crystal & symmetry & case & method & result \\
\hline
Pb4SSe2Te & P2/m & - & r2SCAN & unit-cell edge length a 7.620 Å; length of lattice vector b 4.400 Å; lattice constant c 7.626 Å \\
BeCd3Te4 & P-43m & Au substituting for Be, 1 in 4 & PBEsol & computed largest Eg near the Fermi energy 0.869 eV; computed energy gap between occupied and unoccupied states 0.000 eV \\
SrAuP & I41md & (100) surface, 8.5 Å film & r2SCAN+D3(BJ) & computed VBM–CBM gap 0.00 eV \\
MgRh4Se8 & F-43m & (001) surface, 10.4 Å film & r2SCAN & mean nearest-neighbour (NN) spacing 2.440 Å; slab thickness d between the centres of the outermost atoms 8.335 Å; shortest interatomic distance 2.335 Å \\
InGa3AlP5 & Imm2 & As substituting for P (site 3 of 5), 4% As & PBEsol & computed largest Eg near the Fermi energy 1.278 eV; computed energy gap between occupied and unoccupied states 1.278 eV \\
FeNi3(110) surface & P4/mmm & film 5.2 angstroms in thickness & PBEsol & DOS within ~0.2 eV of EF 1.344 states/eV per atom; degree of spin polarisation around EF -68.92 %; maximum atom-resolved spin moment 3.017 μ_B \\
AuPd5(010) surface & C2/m & film 8.3 angstroms in thickness & EAM (force field) & surface energy γ 1.66 J m⁻² \\
Rb2NaLiCu2As2 & Pm & - & TASK & CBM effective mass 0.32 mₑ \\
Ga2HfNb2(100) surface & P4/mbm & film 17.5 angstroms in thickness & PBEsol & surface energy γ 2.71 J m⁻² \\
Co7Ga3(110) surface & C2/m & film 7.6 angstroms in thickness & HSE06 & magnetization M 1.26 μB/atom \\
In3Mg12Rh & P4/mmm & - & PET-OMAD-S (machine-learned potential) & incompressibility 43 GPa \\
ordered In0.375Ga0.25Al0.375As & Cm & boron at the aluminum position (B_{Al}) (site 1 of 3), 1 out of 9 & r2SCAN & substitutional energy 2.10 eV \\
HfO11Sr4Ti3 & Pm & - & r2SCAN & formation energy from the elements -3.35 eV atom⁻¹ \\
SnGeS2Se2 & P1 & - & HSE06+D3 & CBM effective mass 0.40 mₑ \\
YPd2Ga & Pnma & - & PBEsol & V/N 17.7 A^3/atom \\
Bi4Sc5Te & I4/m & neutral oxygen interstitial (O_{i}), 30 atoms per supercell & HISS & DOS within ~0.4 eV of EF 0.155 states/eV per atom \\